DFT results

Calculations on non-crystalline Ga-Zn oxide with Ga and Zn in a 5:1 molar ratio with HSE06 (remark: a learned potential made the glass; this method's gaps are too narrow, to judge by measurements; larger cells give narrower gaps) yield a theoretical E_g including tail states of 3.41 eV.

Calculations on amorphous oxide of indium, gallium and zinc, metal atomic ratio 1:3:2 with HSE06 (remark: a learned potential made the glass; this method's gaps are too narrow, to judge by measurements; larger cells give narrower gaps) yield a theoretical E_g including tail states of 2.83 eV.

With r2SCAN+rVV10, we obtain for amorphous SiO2 (a-SiO2) (remark: a learned potential made the glass) a theoretical bandgap including band-tail states of 6.27 eV.

Calculations on amorphous oxide of indium, gallium and zinc, metal atomic ratio 2:1:1 with HISS (remark: a learned potential made the glass; larger cells give narrower gaps) yield a theoretical E_g including tail states of 3.26 eV.